{"compound": "Ar at the Σ9 (114)[1-10] symmetric tilt grain boundary in bcc Mo", "system": "one solute atom per 0.84 nm²", "method": "RPBE", "remark": "the same calculation in r2SCAN missed its lab check", "segregation energy at the preferred site with respect to the substitutional position in bulk Mo (negative = exothermic) [eV]": -2.44}
{"compound": "interfacial Co at coincident Mo(110)/TiN(001)", "system": "solute on the most open Mo site, one per 0.84 nm², 12:10 cell match, 26.2° rotation, TiN strain -1.9% and -4.1%", "method": "r²SCAN", "remark": "not checked against measurements; an idealized interface, with no sites tried inside the TiN", "energy change on moving the solute from a substitutional site in bulk Mo to the segregation site [eV]": -0.20}